PBE0@PBE predicts that HgZnSSe (#25) (on the lattice of CdZnSSe) has a computed smallest direct gap of 1.633 eV.
MACE-MPA-0 (machine-learned potential) predicts that PbSiGe2 (#156) (remark: without LO-TO splitting) has an ω_max(Γ) of 316 cm⁻¹.
GGA-PBE gives SiGe3 (#156) a crystallographic density D_x of 4.449 g/cm³, a nearest-neighbor distance averaged over all atoms of 2.450 Å, an a-axis lattice constant of 4.005 Å, a c-axis length of 6.610 Å and a ⟨d⟩ from the Si site to its 4 NNs of 2.445 Å.
GGA-PBE predicts that SrHfSb6 (#8) (at 3 GPa) has an a-axis lattice constant of 9.177 Å, a b lattice parameter of 8.431 Å, a c-axis length of 5.845 Å, a crystallographic density D_x of 7.625 g/cm³, a nearest-neighbor distance averaged over all atoms of 2.980 Å and a shortest Hf nearest-neighbour distance of 2.962 Å.